DFT-PBEsol run on (0001) surface of β-Si₃N₄ bearing 6.0 NH₂ and 6.0 NH per square nanometer, band of the antisymmetric N-H stretch of NH2 bonded to Si (one mode per cell) at the reacting site before the step N-MoF5* + NH3 → N-MoF4(NH2)* + HF (earlier: MoF6 binds at N-H and loses F as HF; one surface proton had also moved), cell area 1.5 nm² (remark: not checked against measurements) finished: infrared intensity (per cell, field normal to the surface) = 3.4 km/mol
RPBE on rescaled r²SCAN geometries run on Mo₂N in #141, freestanding [100]-oriented nanowire, 0.57 nm in diameter,, 9 atoms per unit cell, composition Mo₆N₃ (remark: not checked against measurements; partly reconstructed from the ideal cut) finished: excess energy over the bulk crystal (0 K) = 0.999 eV/atom, excess energy per nominal surface area (0 K) = 1.87 J/m²
RPBE run on S substituting for Ti at the coincidence interface of C54 TiSi2(001) with Ta-terminated WC-type TaN(0001), solute coverage of one atom per 1.38 nm², surface unit cells matched 7:19, relative rotation 4.2°, -1.2% and -1.8% strain on TaN, a < b < c setting (remark: not checked against measurements; an idealized interface, with no sites tried inside the TaN; the solute relaxes over 1 Å off that site) finished: segregation energy from a substitutional site in bulk TiSi2 (negative if bound) (most stable site) = -2.78 eV
DFT-r2SCAN run on amorphous indium gallium oxide with an atomic In:Ga ratio of 1:1, In atom (bonded to 5 O and 1 H; to 5 O without the defect; 1.85 Å from the defect) at an O vacancy holding one H (charge +1; as H on metal; the missing O was bonded to 2 In and 1 Ga; nearest metals In at 1.8 Å, In at 2.0 Å, Ga at 2.8 Å, In at 3.6 Å and Ga at 3.7 Å) (remark: not checked against measurements; a learned potential made the glass; includes a lasting rearrangement of the glass; without the cell's charged background, about 0.2 eV higher per unit of positive charge; with the core hole its sign may differ) finished: initial-state In 1s binding-energy shift (relative to its element's mean in the defect-free film) = 0.30 eV, initial-state In 1s binding-energy shift (relative to the same atom without the defect) = 0.30 eV
r²SCAN+rVV10 run on clean ruthenium (0001) surface, bis(cyclopentadienyl)nickel adsorbed, 1.01 nm² supercell (remark: crowded by its periodic images; the adsorbed molecule has a nearly broken bond) finished: shortest distance from the molecule's Ni to the surface's Ru = 2.39 Å, shortest distance from the molecule's C to the surface's Ru = 2.12 Å, elongation of the molecule's most stretched Ni-C bond on adsorption = 98 %, net Bader charge of the adsorbed molecule = -0.76 e
PBEsol ΔSCF on r²SCAN geometries run on zinc-blende GaAs in #216, As interstitial, charge +1, atom: As with 1 Ga at 2.30 Å and 2 As at 2.43 Å, part of the defect (remark: such values missed their lab check; one k-point can split like atoms by about 0.3 eV) finished: core-level As 3d binding-energy shift (relative to the perfect crystal) = 0.32 eV
PBE0-D3(BJ)//ωB97X-D3(BJ) run on gas-phase protolysis Ir(C2H4)2Cp + CH3OH → Ir(C2H4)2(CH3O) + CpH (remark: the same calculation in ωB97M-V missed its lab check on activation energies; the saddle lies below the separated products) finished: activation enthalpy at 298 K (from separated reactants, singlet path) = 115.1 kJ/mol
ωB97M-V/SMD//B3LYP-D4 run on the aqueous cleavage of the Si-H bond of Si(OH)2F-H by HF2⁻, 3 further explicit waters, etchant at 1 mol/L, associative path (remark: this method missed its lab check; the change with temperature is unreliable) finished: Gibbs energy barrier at 80 °C (largest rise from the reactants or any minimum reached first) = 64.6 kJ/mol, log10 of the Eyring rate per bond in s⁻¹ (80 °C, 1 mol/L of etchant) = 3.3
DFT-PBEsol run on (Y, Nb):ZrO₂, antipolar orthorhombic Pbca, Y/(all cations) = 6.25%, Nb/(all cations) = 6.25%, film constrained in plane to the (001) net of the polar phase, biaxially strained by 0%, own lowest-energy orientation, alloy modeled by one Zr₂₈Y₂Nb₂O₆₄ SQS (remark: not checked against measurements) finished: energy relative to the polar Pca21 film = -9.5 meV per formula unit
r²SCAN ΔSCF on r²SCAN+rVV10 geometries run on clean TiN(100) surface, C atom (bonded to 2 O and C) of intact adsorbed EtCOOH, areal coverage of 0.86 per square nanometer (remark: its lab check passed, but had no case like this; at best metastable, as a reacted form is lower) finished: core-level C 1s binding energy (from the Fermi level, calibrated to one measured line) = 287.68 eV
r²SCAN+rVV10 run on shorted KNbO₃ FeCAP (P4mm phase, (001) orientation) with LaO-terminated LaNiO₃(001) on both sides, 17 cation planes thick, ending in NbO2, cubic perovskite LaNiO3 strained to fit the film, abrupt single-domain model, planes counted from the interface that the polarization points away from (remark: not checked against measurements) finished: mean cation Bader charge in cation plane 13 = 2.82 e, mean cation Bader charge in cation plane 14 = 0.83 e, mean cation Bader charge in cation plane 15 = 2.84 e, mean cation Bader charge in cation plane 16 = 0.83 e, mean cation Bader charge in cation plane 17 = 2.78 e
rev-vdW-DF2 run on CoI₂ in #12 (remark: open d shells are described poorly without a U; only collinear orders in a small cell were searched) finished: net magnetic moment per formula unit = 0.45 μB, largest atomic moment = 1.58 μB
PBE0-D3(BJ)/SMD//B3LYP-D4 run on aqueous Si-Si bond oxidation by H₂O₂ with added HCl in the SiH(SiH₃)₂-SiH₃ cluster used to model silicon, 1 mol dm⁻³ preassociated etchant, 3 further water molecules treated explicitly, oxidation in one elementary step (remark: this method missed its lab check; the change with temperature is unreliable) finished: log10 of the Eyring rate per bond in s⁻¹ (80 °C, 1 mol/L of preassociated etchant) = -7.5
DFT (LDA) run on polar orthorhombic (Pca21) ZrO2 with Al on 12.5% of the cation sites and Ta on 12.5% of the cation sites, stress-free, one quasi-random Zr24Al4Ta4O64 cell, single domain, axis 1 the long one and 3 along the polarization as counted from fluorite (remark: not checked against measurements) finished: piezoelectric constant d33,f of a clamped film (along c) = -4.08 pm/V
LAK on r²SCAN geometries run on a-In–Ga–Zn–O with cation ratio In:Ga:Zn = 4:1:1, In atom (bonded to 6 O; 3.63 Å from the defect) at an O vacancy holding two H (charge 0; as two H on metals; the missing O was bonded to 4 In; nearest metals In at 2.2 Å, In at 2.2 Å, In at 2.2 Å, In at 2.3 Å and In at 3.7 Å) (remark: such values missed their lab check, which had only other elements; a learned potential made the glass; includes a lasting rearrangement of the glass) finished: quadrupole coupling C_Q of ¹¹⁵In = -181 MHz
r²SCAN+rVV10 with PBEsol's Born charges and ε∞ run on perovskite CaTiO₃ with 1 Ti replaced by Mg and 2 Ca by La in a supercell of 8 formula units, stress-free P1 cell, most stable ordering found, pseudocubic frame with a ≤ b ≤ c, single-domain state at 0 K, strain held fixed (remark: this method missed its lab check; the perovskite cell's tilts and polarity may come from its cation order; functionals disagree on how polar it is; the cell is polar, so this may be a frozen ferroelectric's response; r2SCAN+rVV10 overestimates undoped CaTiO3's permittivity) finished: mean static permittivity = 117, static permittivity along a = 171, static permittivity along b = 82.8, static permittivity along c = 96.7
ωB97M-V//ωB97X-D3(BJ) run on gaseous SnF3(NMe3), name: trifluoro(trimethylamine)tin (remark: not checked against measurements) finished: adiabatic ionization energy = 7.21 eV
ωB97X-D3(BJ) run on gas-phase reaction MoCl5 + Si(OCH3)(OSiH3)3 → Mo(CH3O)Cl4 + SiCl(OSiH3)3, second reactant: a molecular model of a methoxy group; surface modeled: silica finished: reaction entropy at 298 K and 1 bar = 13.3 J/(mol K), zero-point contribution to the reaction enthalpy = -1.5 kJ/mol
r²SCAN+rVV10 run on amorphous TiO₂ with 4.1 OH/nm², MoOCl4 adsorbed, 1.46 nm² supercell (remark: one patch of a glass that a learned potential made) finished: shortest distance from the molecule's Mo to the surface's O = 2.28 Å, shortest distance from the molecule's Cl to the surface's Ti = 2.75 Å, elongation of the molecule's most stretched Mo-Cl bond on adsorption = 5 %, net Bader charge of the adsorbed molecule = -0.02 e
ωB97M-V//PBE0-D3(BJ) in PySCF run on the gas-phase reaction C2H4 → C2H2 + H2 (remark: not checked against measurements) finished: reaction enthalpy at 298 K = 185.4 kJ/mol
HSE06-D3//r²SCAN+rVV10 run on CF₄/α-Al₂O₃(0001) adsorption system, fluorinated surface with 15.3 bridging fluorine atoms/nm², adsorbed without dissociation, 0.73/nm² (remark: not checked against measurements) finished: adsorption energy (negative if bound) = -0.15 eV
ωB97X-D3(BJ) run on gaseous AlH2(iBu)⁺, doublet, cation of: dihydrido(isobutyl)aluminium finished: zero-point energy = 3.647 eV
r²SCAN+rVV10//rev-vdW-DF2 run on bond scission of adsorbed CH₃CH(C)NCHCNC(CH₂)CH₂ that gives CH₃CH(C)NCHCNC(CH)CH₂* and H* on nickel (111) (remark: the same calculation in rev-vdW-DF2 missed its lab check) finished: activation barrier from the adsorbed reactant = 1.20 eV
rev-vdW-DF2 run on CNH/ScSi(010) (Sc/Si-terminated, axis convention c < a < b) finished: shortest bond from adsorbate C to surface Si = 1.89 Å, shortest bond from adsorbate C to surface Sc = 2.29 Å, shortest bond from adsorbate N to surface Sc = 2.23 Å, C-N bond length within the adsorbate = 1.43 Å, N-H bond length within the adsorbate = 1.03 Å